Crystal  Functional  Minimum adatom–N distance in the ground-state adsorption geometry [angstrom]  Adatom z coordinate at its ground-state site, with the clean surface's topmost atom at z = 0 [angstrom]  Bader charge at the preferred adsorption site [e]  Hirshfeld spin moment (absolute value) of the adsorbed atom at its global-minimum adsorption site [Bohr magnetons]
Zr₁/h-BN monolayer (single adatom)  r2SCAN+rVV10  2.58  2.20  0.41  3.11